Within r2SCAN, hexagonal Hg2Th (11-20) (#194) (t_film = 9.7 Å) is found to have an average nearest-neighbor distance ⟨dNN⟩ of 3.008 Å, a height difference between the highest and lowest nuclei in the film of 7.903 Å and a minimum nearest-neighbour distance of 2.813 Å.

Within PBE, the (10-11) surface of hcp Cu (P63/mmc) (9.8 Å film) is found to have an average nearest-neighbor distance ⟨dNN⟩ of 2.539 Å, a height difference between the highest and lowest nuclei in the film of 8.062 Å and a minimum nearest-neighbour distance of 2.523 Å.

An isolated sheet of orthorhombic FTl (#57) (N = 2 layers) was studied in rev-vdW-DF2, where its average nearest-neighbor distance ⟨dNN⟩ equals 2.469 Å, its out-of-plane distance between the outermost atoms equals 9.384 Å and its average spacing between neighboring layers equals 6.223 Å.

The (010) surface of In2AlAs2Sb (Imm2) (8.6 Å film) was studied in PBEsol, where its average nearest-neighbor distance ⟨dNN⟩ equals 2.594 Å, its height difference between the highest and lowest nuclei in the film equals 7.153 Å and its minimum nearest-neighbour distance equals 2.509 Å.

Within PBEsol, monoclinic Cl5K3Rb2 (010) (#12) (t_film = 10.7 Å) is found to have an average nearest-neighbor distance ⟨dNN⟩ of 3.203 Å, a height difference between the highest and lowest nuclei in the film of 8.188 Å and a minimum nearest-neighbour distance of 3.129 Å.

monoclinic HfSi4Ti (001) (#12) (t_film = 12.8 Å) was studied in PBEsol, where its average nearest-neighbor distance ⟨dNN⟩ equals 2.493 Å, its height difference between the highest and lowest nuclei in the film equals 11.78 Å and its minimum nearest-neighbour distance equals 2.351 Å.

Within PBEsol, hexagonal NZr (10-10) (#194) (t_film = 11.0 Å) is found to have an average nearest-neighbor distance ⟨dNN⟩ of 2.230 Å, a height difference between the highest and lowest nuclei in the film of 9.598 Å and a minimum nearest-neighbour distance of 2.186 Å.

Within PBEsol, hexagonal HfN2Ta (11-20) (#187) (t_film = 6.0 Å) is found to have an average nearest-neighbor distance ⟨dNN⟩ of 2.083 Å, a height difference between the highest and lowest nuclei in the film of 4.483 Å and a minimum nearest-neighbour distance of 1.997 Å.